Ni10Co7Fe6Si7O40 [Cm]
functional: r2SCAN, with HSE06's ε∞
maximum piezoelectric voltage constant g_33: 7.1 mV m/N
maximum thickness-extensional electromechanical coupling k_t²: 0.1 %
maximum thickness-shear electromechanical coupling coefficient k²: 0.1 %
maximum energy harvesting figure of merit e31,f²/ε: 0.1 GPa